Task: estimate the the Bethe-Salpeter equation for an X-ray absorption spectrum (on r2SCAN's bands) result for POF3 in P-3m1.
Answer: σ$_{abs}$ at the first P K-edge XAS peak (BSE) 1.261 Mb